DFT results

Crystal & Case & Method & Remark & Result \\
\hline
surface reaction Ni(CO)* ⟶ Ni* + CO* over mixed Al–Ni-terminated NiAl (110) bearing 4.3 Al(CH$_{3}$) per nm² of precoverage & surface cell area 0.94 nm² & optB88-vdW//rev-vdW-DF2 & the same calculation in rev-vdW-DF2 missed its lab check on clean surfaces' barriers; the barrier may be too high, as the path starts above the reactants' lowest state & energy barrier for the surface reaction from the adsorbed initial state 1.86 eV; activation barrier for the back reaction starting from separately adsorbed products 1.25 eV; transition-state energy relative to that on the clean surface, both referenced to the gas phase -0.52 eV \\
amorphous Ta3N5 & one He atom, at one cell's lowest site, centred 2.39 Å from the nearest atom of the undisturbed glass, closest contact He to N 2.46 Å, at rest & r2SCAN+rVV10 & a learned potential made the glass; bonds of the glass change; counted from a lower form of the glass & harmonic vibrational frequency of the guest's highest mode with the glass atoms frozen 390 cm⁻¹; harmonic vibrational frequency of the guest's 2nd highest mode with the glass atoms frozen 330 cm⁻¹; ω$_{harm}$ of the guest (3rd highest mode, fixed host) 240 cm⁻¹ \\